Simulation summary

## tetradymite-type Bi2Te2Se (R-3m), sheet, 2 layers
PBE+D3(BJ) results
mh* (harmonic average over directions): 0.256 m0

## Mg2ZnO3 (P-3m1)
PBE+D3 results
remark: doubtful: it includes the strain energy of another functional's geometry
formation energy per atom: -2.19 eV per atom

## PbSbO2Br (I4mm), (100) face, 5.9 Å thick film
DFT-HSE06 results
valence band maximum below the vacuum level: 5.87 eV

## ordered Sb2Se0.5Te2.5 (P1), neutral missing Sb atom (site 3 of 4), supercell size: 30 atoms, reference: pure elements
DFT (LDA) results
remark: doubtful: it includes the strain energy of another functional's geometry
energy of formation: 1.53 eV

## SnGeN2 (Ima2), (010) surface, 7.8 Å film
DFT-PBE results
surface formation energy: 0.93 J m⁻²

## ilmenite NiTiO3 (R-3)
DFT-PBE results
highest spin moment of any atom: 1.536 μB
experimental value: ordered moment = 2.3 μB (for Ni, neutron diffraction)

## Mg3ZnCd2Te6 (Cm)
DFT-PBEsol results
average electronic part of the relative permittivity: 7.149
zero-frequency electronic refractive index (directional average): 2.674

## VNbO4 (P-421m), (100) surface, 9.4 Å film
DFT-PBEsol results
surface formation energy: 1.06 J m⁻²

## InGa3P2As2 (Cm), (010) surface, 10.0 Å film
DFT-PBEsol results
E_vac − E_CBM: 4.28 eV

## monoclinic CaC2-II, (010) face, 6.1 Å thick film
DFT-PBE results
remark: doubtful: it includes the strain energy of another functional's geometry
surface formation energy: 0.86 J m⁻²

## YTaC2 (R-3m)
DFT-r2SCAN results
formation energy per atom: -0.70 eV per atom

## CrB-type MoB, (001) face, 4.6 Å thick film
DFT-PBEsol results
DOS within ~0.2 eV of EF: 0.821 states/eV per atom

## HfSnW2O10 (Pm)
PET-MAD-S 1.6 (machine-learned potential) results
maximum zone-centre phonon frequency ω_max of the modelled cell: 950.9 cm-1
mixing energy relative to SnWO5 and HfWO5 in the Pm structure: 13.25 meV per atom

## Mo2SSe3 (Pmn21), sheet, 1 layer
PBE+D3(BJ) results
theoretical lowest direct bandgap: 1.573 eV

## Fe2PtNi (P2/m)
DFT-PBE results
DOS within ~0.4 eV of EF: 0.982 states/eV per atom
spin polarization around the Fermi energy: -53.05 %
highest spin moment of any atom: 2.853 μB

## Co2Pd, thin (001)-oriented layer, thickness ≈ 12 Å, indexed as {110} in the underlying cubic cell, Mn substituted for the outermost Co
DFT-PBE results
total magnetic moment per atom: 1.79 Bohr magnetons per atom